First-principles data

Within DFT-PBEsol, the (100) surface of LiNiO2 (C2/m) (9.5 Å film) is found to have a conduction band minimum below the vacuum level of 6.3 eV.
Within MACE-MPA-0 (machine-learned potential), tetragonal SnZrSrBaO₆ (P4₂/mmc) is found to have a cell volume per atom of 15 Å^3/atom.
Within DFT (LDA), a 2D slab of monoclinic SnCdI₃Br (Cm) (1 layer) is found to have a CBM effective mass of 0.39 m₀.
Within PBE+D3, a sheet of InSbSeSTe is found to have a calculated band gap of 0.8 eV.
Within DFT (LDA), monoclinic Ni₂Fe₂B₃ (C2/c) is found to have a spin polarization near the Fermi level of -36.48 % and a maximum site-projected spin moment of 1.490 μ_B.
Within DFT-HSE06, the (112̄0) hexagonal TlScS₂ surface (P6₃/mmc) (9.3 Å film) is found to have a conduction band minimum below the vacuum level of 2.6 eV.
Within DFT (LDA), a 2D slab of P (elemental phosphorus) is found to have an ionization potential (IP) of 6.3 eV.
Within r²SCAN+rVV10, a 2D slab of orthorhombic antimony(III) sulfide (2 layers) is found to have an ionization potential (IP) of 5.6 eV.
Within DFT-PBE, the (112̄0) trigonal Ga₂BAs₃ surface (P3m1) (7.7 Å film) is found to have a surface formation energy of 0.4 J/m^2.
C-site N (site 6 of 8) in trigonal TiSiC₂ (P3m1) (1 in 24) was studied in DFT-PBE, where its calculated max. energy gap near E_F equals 0.867 eV and its calculated energy gap between occupied and unoccupied states equals 0.000 eV.
the (010) monoclinic TiHfN₂ surface (C2/m) (4.6 Å film) was studied in DFT (LDA), where its calculated band gap equals 0.0 eV.
rhombohedral Mg₃CaTe₈ (R3̄) was studied in DFT-r2SCAN (remark: doubtful), where its CBM effective mass equals 0.85 m₀.